Computed values

lanthanum disilicide (I4$_{1}$/amd), La-rich by 0.2 at.%
functional: RPBE + transition-state theory with r²SCAN vibrations
remark: the same calculation in r2SCAN missed its lab check on diffusion in compounds; leaves out a mechanism that could be faster; a lower path may exist
local Arrhenius slope −k$_{B}$ ∂ln D/∂(1/T) at 300 °C for net-transport, non-tracer D of La within the basal plane: 3.88 eV
lg(D$_{⊥c}$/(cm²/s)) of La, net-transport non-tracer diffusivity, T = 100 °C: -51.5
lg(D$_{⊥c}$/(cm²/s)) of La, net-transport non-tracer diffusivity, T = 300 °C: -33.2
lg(D$_{⊥c}$/(cm²/s)) of La, net-transport non-tracer diffusivity, T = 400 °C: -28.2